Calculated properties

monoclinic BiCsKScTe$_{4}$ (P2/m) by AM05 -> energy of mixing from K2ScBiTe4 and Cs2ScBiTe4 in the P2/m structure 1.127 meV/atom